Simulation summary

ωB97M-V//r2SCAN+rVV10 predicts that bis(1-dimethylamino-2-propoxo)copper adsorbed on a-SiO₂ slab with 4.1 surface OH per nm² (1.45 nm² cell) (remark: not checked against measurements; one patch of a glass that a learned potential made; the slab has a lower form) has a molecular adsorption energy (negative if bound) of -2.01 eV.